Simulation summary

Within HSE06, Ba3BeN2O (P4/mmm) is found to have a formation enthalpy of -1.21 eV/atom. Within optB86b-vdW, PbGeSi6 (Cm) is found to have a formation enthalpy of 0.20 eV/atom. Within PET-OMat-S (machine-learned potential), ordered GaSb0.75P0.25 (P-43m) is found to have a formation enthalpy of -0.17 eV/atom. Within r²SCAN+D3(BJ)-ATM, Y3CuSe6 (P-1) is found to have a formation enthalpy of -1.59 eV/atom. Zr3PdAl3Ge2 (P-62m) was studied in HSE06 (remark: doubtful: it includes the strain energy of another functional's geometry), where its formation enthalpy equals -0.78 eV/atom. ZrSnPtSe6 (Cm) was studied in r²SCAN (remark: doubtful: it includes the strain energy of another functional's geometry), where its formation enthalpy equals -0.79 eV/atom. Within MACE-MPA-0 (machine-learned potential), ordered GeS0.4Se0.2Te0.4 (C2/m) is found to have a formation enthalpy of -0.14 eV/atom. Sr3AsCl3 (Pm-3m) was studied in r²SCAN, where its formation enthalpy equals -2.35 eV/atom. Within optB88-vdW, LiCuZnSnS2Se2 (P1) is found to have a formation enthalpy of -0.71 eV/atom. Within HSE06, V2AuCu (P4/mmm) is found to have a formation enthalpy of 0.17 eV/atom. La2Cl3I3 (P-6) was studied in r²SCAN, where its formation enthalpy equals -2.35 eV/atom. Zr3AgAl3Si2 (P-62m) was studied in optB86b-vdW, where its formation enthalpy equals -0.53 eV/atom.